At the r2SCAN+rVV10 level, the 119Sn Mössbauer parameters of (O2)SnF5 (C2) shows a Sn Mössbauer isomer shift with respect to CaSnO3 or SnO2 of -0.20 mm/s, a QS(Sn) of -1.67 mm/s, a principal component of the electric field gradient at the tin site of 18.9 ×10²¹ V/m² and a (V_xx − V_yy)/V_zz at the Sn site of 0.65. According to r2SCAN with spin–orbit coupling, Cs2LiLaAt6 (Fm-3m) has a valence-band spin splitting Δ_v of 0.00 meV, a valence-band linear Rashba/Dresselhaus spin-splitting coefficient of 0.00 eV Å, a CB spin splitting of 0.00 meV and a spin-splitting strength α in the conduction band of 0.00 eV Å. At the r2SCAN level, CrSnS2 (C2/m) shows a DOS at E_F with SOC of 0.19 per eV per atom. At the r2SCAN level, the 193Ir Mössbauer parameters of Mg4Ir7Ge6 (Im-3m) shows an average Mössbauer isomer shift (IS) referenced to iridium metal of -0.41 mm/s.